DFT results

At the PBEsol+DMFT level, Ni2GeSe4 (Fd-3m, no. 227) shows a max. long-lived d moment (PM state) of 0.293 μ_B, an instantaneous d-shell moment (maximum over sites) of 1.055 μ_B and a quasi-particle mass in units of the bare band mass of 1.534.
According to DFT (PBEsol), MgFePd6 (Cmmm, no. 65) has an enthalpy of formation of -0.27 eV/atom.
According to HSE12s, Au2NiSn (P4/mmm, no. 123) has a volume per atom of 17.4 A^3/atom.
According to r2SCAN meta-GGA, MgZnO2 (Cm, no. 8) (+1.6% biaxial strain in the (001) plane, other dimensions held) has a strain energy of 5.562 meV/atom and an average in-plane stress (σ_xx + σ_yy)/2 (tensile > 0) of 4.682 GPa.
According to PET-OMat-S (machine-learned potential), V2CrTi (P4/mmm, no. 123) (remark: without LO-TO splitting) has a highest Γ-point phonon frequency of 275 1/cm.
According to DFT-LDA, Si2H2Cl4 (P21/c) has a theoretical band gap E_g of 4.30 eV.
At the r2SCAN meta-GGA level, rhombohedral Bi (R-3m) (+2.25% shear strain between [1-100] and [11-20]) shows a strain energy of 1.097 meV/atom and a shear stress of 0.469 GPa.
According to r2SCAN meta-GGA, Cu2HgSnSe4 (Amm2, no. 38) has a theoretical band gap E_g of 0.00 eV. Measurements on Cu2HgSnSe4 (tetragonal, I-42m) find a band gap of 0.17 eV.